First-principles data

When the (1 1 0) surface of tantalum phosphide (TaP) (I41md) (thickness t = 7.1 Å) is calculated with DFT (PBE), the E_vac − EF is 4.14 eV.
We ran CHGNet 0.3.0 (machine-learned potential) on the (10-10) surface of hcp yttrium (thickness t = 15.6 Å) and found that its surface energy is 0.65 J/m2.
When SrMn2O4 (C2/c) is calculated with r2SCAN meta-GGA, the largest single-site spin moment (m_max) is 3.121 μ_B.
When a two-dimensional structure of CdI2-type magnesium chloride (3-layer stack) is calculated with PBE+D3(BJ), the average nearest-neighbor distance is 2.501 angstrom and the separation of the outermost nuclei along the surface normal is 14.46 angstrom.